## Al1 Pt4 Ti1 (space group No. 65)
EAM (force field) results
remark: doubtful: it relaxed to a cell whose proportions differ from the given one's by over 8%
volume per atom: 15 Å³/atom

## Cs1 Ga2 Rb1 S4 (space group No. 5)
r2SCAN+SOC results
volume per atom: 30 Å³/atom

## La1 Zr3 (space group No. 123)
vdW-DF-cx results
volume per atom: 25 Å³/atom

## C1 Ga2 V6 (space group No. 71)
PET-OMat-S (machine-learned potential) results
volume per atom: 13 Å³/atom